With DFT-HSE06, we obtain for a neutral calcium-on-zinc antisite defect (5-fold site) in SnZn3Au4Ca2 (P-4m2) (30-atom cell, from the pure elements) (remark: doubtful: it includes the strain energy of another functional's geometry) a ΔE_f of 0.86 eV. Calculations on a neutral Cu interstitial in Na4MgSi2Se6 (C2) (26-atom cell, from the pure elements) with TPSS (remark: doubtful: it includes the strain energy of another functional's geometry) yield a ΔE_f of 2.59 eV. With DFT-PBEsol, we obtain for neutral copper in an interstitial position in Si2GeSn (P1) (32-atom cell, from the pure elements) a ΔE_f of 0.95 eV. Calculations on a neutral missing gallium atom in GaIn2P3 (Pmn2_1) (24-atom cell, from the pure elements) with DFT-PBEsol yield a ΔE_f of 3.42 eV. With r2SCAN+SOC, we obtain for a neutral molybdenum-on-tantalum antisite defect (next to 2 Mo and 6 W) in Mo2W3Ta3 (P-1) (32-atom cell, from the pure elements) (remark: doubtful: it includes the strain energy of another functional's geometry) a ΔE_f of 0.16 eV. With DFT-PBEsol, we obtain for neutral boron in an interstitial position in InIr7 (Fm-3m) (32-atom cell, Ir-rich) (remark: doubtful) a ΔE_f of 0.96 eV. With DFT-PBEsol, we obtain for a neutral N vacancy (next to 4 Sc) in CaSc2SiN4 (Cmcm) (48-atom cell, from the pure elements) a ΔE_f of 3.84 eV. Calculations on a neutral sulfur-on-selenium antisite defect in SnPb3S3Se (R3m) (32-atom cell, from the pure elements) with DFT-HSE06 (remark: doubtful: it includes the strain energy of another functional's geometry) yield a ΔE_f of 0.00 eV.